When MgCd2ZnTe4 in Pmm2, No. 25 is calculated with r²SCAN+D3(BJ), the electron effective mass is 0.13 m_e.
When Sn3Se2I2 in C2/m, No. 12 is calculated with r²SCAN, the electron effective mass is 0.32 m_e.
When CsKCd2As2 in P4mm is calculated with r²SCAN, the electron effective mass is 0.11 m_e.
When BaMgLa2O5 in Immm, No. 71 is calculated with vdW-DF-cx, the electron effective mass is 0.85 m_e.
When Tl2Ga3P3S3 in Pm, No. 6 is calculated with optB88-vdW (remark: doubtful: the gap is so narrow that the bands may be inverted), the electron effective mass is 0.08 m_e.
We ran PBEsol+D3(BJ) on Cs2AlCl5 in P4/mmm, No. 123 and found that its electron effective mass is 0.67 m_e.
We ran r²SCAN+D3(BJ) on KNaCdSiS2Se2 in P1 and found that its electron effective mass is 0.25 m_e.
When BaHBr2 in P2/m, No. 10 is calculated with N12 (remark: doubtful), the electron effective mass is 0.56 m_e.